Computed values

We ran DFT-r2SCAN on Sr₂CaF₆ (Immm, No. 71) (T = 600 K) and found that its phonon thermal conductivity in the a direction inside one 100 nm grain is 2.4 W/m·K, its phonon thermal conductivity in the b direction inside one 100 nm grain is 2.1 W/m·K and its lattice thermal conductivity κ_L of an individual 100 nm crystallite along the c axis is 2.2 W/m·K.
When ScCrN₂ (R3̄m, No. 166) (T = 600 K) is calculated with DFT-r2SCAN, the cubic force at classical thermal amplitudes (% of harmonic) is 15, the percent 4-phonon contribution to τ⁻¹ of heat-carrying phonons is 8 and the coherences' conductivity κ_C as a percentage of total lattice thermal conductivity is 1.